Computed values

NaEu2Se3 in Immm / r²SCAN+rVV10 / unscreened intraband plasma energy 1.03 eV / smallest principal Drude plasma energy ħω_p 0.76 eV / lowest plasmon frequency 0.61 eV / photon-energy span of the clear window above the plasmon 0.00 eV / solar absorptance α_s (opaque) 82 % / visible light transmittance of a 10 nm film 79 %